Computed values

| Crystal | System | Theory | Bader charge on Nb for defect charge state q = +2 [e] | Bader charge on Nb for defect charge state q = +1 [e] | Bader charge on Nb for defect charge state q = 0 [e] | Bader charge on Nb for defect charge state q = -1 [e] | Bader charge on Nb for defect charge state q = -2 [e] |
|---|---|---|---|---|---|---|---|
| orthorhombic GeSe | Nb-on-Ge substitution | r²SCAN+rVV10 | 1.54 | 1.40 | 1.23 | 1.20 | 1.14 |